Simulation summary

gas-phase ion-pair formation e⁻ + GeMeF2 → GeMeF⁺ + F⁻ + e⁻ by PBE0-D3(BJ)//ωB97X-D3(BJ) (remark: not checked against measurements) -> thermochemical threshold at 0 K 9.56 eV
gas-phase dissociative ionization e⁻ + ZrF2(NMe2) → ZrF(NMe2)⁺ + F + 2 e⁻ by PBE0-D3(BJ)//ωB97X-D3(BJ) (remark: not checked against measurements) -> thermochemical threshold at 0 K 12.94 eV
gas-phase negative ion formation via e⁻ + BCl2(O2CH) → BCl(O2CH) + Cl⁻ by ωB97M-V//ωB97X-D3(BJ) (remark: not checked against measurements) -> thermochemical threshold at 0 K 0.82 eV
appearance of I⁺ from gaseous IrO2I2 under electron impact (co-products: IrO2I + 2 e⁻) by PBE0-D3(BJ)//ωB97X-D3(BJ) (remark: not checked against measurements; includes a large, rough spin-orbit shift) -> thermochemical threshold at 0 K 11.10 eV
the gas-phase dissociative electron attachment e⁻ + CFBr2 → CBr2 + F⁻ by ωB97M-V//ωB97X-D3(BJ) (remark: not checked against measurements) -> thermochemical threshold at 0 K 0.91 eV
gas-phase dissociative electron attachment e⁻ + BH2(NHMe) → BH2⁻ + NHMe by PBE0-D3(BJ)//ωB97X-D3(BJ) (remark: not checked against measurements; a ground state's spin is unsure) -> thermochemical threshold at 0 K 5.34 eV
gas-phase dissociative ionization e⁻ + CuCp(OH2) → Cu(OH2) + Cp⁺ + 2 e⁻ by B2GP-PLYP-D3(BJ)//ωB97X-D3(BJ) (remark: not checked against measurements) -> thermochemical threshold at 0 K 11.26 eV
the gas-phase dissociative electron attachment e⁻ + MoCl2(PMe3) → MoCl(PMe3)⁻ + Cl by r2SCAN-D4//ωB97X-D3(BJ) (remark: not checked against measurements) -> thermochemical threshold at 0 K 3.80 eV
appearance of F⁺ from gaseous ZrF2(OH)2 under electron impact (co-products: ZrF(OH)2 + 2 e⁻) by PBE0-D3(BJ)//ωB97X-D3(BJ) (remark: not checked against measurements) -> thermochemical threshold at 0 K 23.99 eV
the gas-phase dissociative electron attachment e⁻ + GaHFCl → GaFCl + H⁻ by r2SCAN-D4//ωB97X-D3(BJ) (remark: not checked against measurements) -> thermochemical threshold at 0 K 2.54 eV
gas-phase ion-pair formation e⁻ + GaMe3(CO) → GaMe2(CO)⁺ + CH3⁻ + e⁻ by CCSD(T)//ωB97X-D3(BJ) (remark: not checked against measurements) -> thermochemical threshold at 0 K 8.91 eV
gas-phase ion-pair formation e⁻ + MoO2EtCl → MoO2Cl⁻ + C2H5⁺ + e⁻ by PBE0-D3(BJ)//ωB97X-D3(BJ) (remark: not checked against measurements; a ground state's spin is unsure) -> thermochemical threshold at 0 K 8.50 eV
polar dissociation of an isolated MoO2Cl2(OH2) molecule to MoO2Cl(OH2)⁺ and Cl⁻ by electron impact by r2SCAN-D4//ωB97X-D3(BJ) (remark: not checked against measurements) -> thermochemical threshold at 0 K 7.78 eV
gas-phase ion-pair formation e⁻ + SiH3(iBu) → SiH3⁻ + iBu⁺ (rearranged) + e⁻ by CCSD(T)//ωB97X-D3(BJ) (remark: not checked against measurements) -> thermochemical threshold at 0 K 8.82 eV
the gas-phase ion-pair formation e⁻ + ZnEt(OH) → ZnEt⁺ + OH⁻ + e⁻ by B2GP-PLYP-D3(BJ)//ωB97X-D3(BJ) (remark: not checked against measurements) -> thermochemical threshold at 0 K 9.50 eV
gas-phase dissociative ionization e⁻ + Si(OH)2(OMe)2 → Si(OH)(OMe)2⁺ + OH + 2 e⁻ by PBE0-D3(BJ)//ωB97X-D3(BJ) (remark: not checked against measurements) -> thermochemical threshold at 0 K 12.00 eV
the gas-phase ion-pair formation e⁻ + GaCl2(OSiH3) → GaCl2⁻ + SiH3O⁺ (rearranged) + e⁻ by ωB97M-V//ωB97X-D3(BJ) (remark: not checked against measurements) -> thermochemical threshold at 0 K 7.36 eV
the gas-phase dissociative electron attachment e⁻ + OsOF3 → OsOF2 + F⁻ by r2SCAN-D4//ωB97X-D3(BJ) (remark: not checked against measurements) -> thermochemical threshold at 0 K 0.75 eV
the gas-phase dissociative electron attachment e⁻ + Mo(MeCp)2 → Mo(MeCp) + MeCp⁻ by PBE0-D3(BJ)//ωB97X-D3(BJ) (remark: not checked against measurements) -> thermochemical threshold at 0 K 3.81 eV
the gas-phase ion-pair formation e⁻ + LuS → Lu⁺ + S⁻ + e⁻ by B2GP-PLYP-D3(BJ)//ωB97X-D3(BJ) (remark: not checked against measurements) -> thermochemical threshold at 0 K 8.39 eV
gas-phase dissociative electron attachment e⁻ + SnMe2I2 → SnMe2I + I⁻ by r2SCAN-D4//ωB97X-D3(BJ) (remark: not checked against measurements) -> thermochemical threshold at 0 K -0.26 eV
gas-phase dissociative electron attachment e⁻ + GeMe3I → GeMe2I⁻ + CH3 by CCSD(T)//ωB97X-D3(BJ) (remark: not checked against measurements) -> thermochemical threshold at 0 K 1.11 eV
gas-phase dissociative ionization e⁻ + HfEtCl3 → HfEtCl2 + Cl⁺ + 2 e⁻ by B2GP-PLYP-D3(BJ)//ωB97X-D3(BJ) (remark: not checked against measurements) -> thermochemical threshold at 0 K 18.38 eV
gas-phase dissociative ionization e⁻ + Ir(hfac)(CO)2 → Ir(hfac)(CO) + CO⁺ + 2 e⁻, hfac: hexafluoroacetylacetonato by ωB97M-V//ωB97X-D3(BJ) (remark: not checked against measurements) -> thermochemical threshold at 0 K 17.05 eV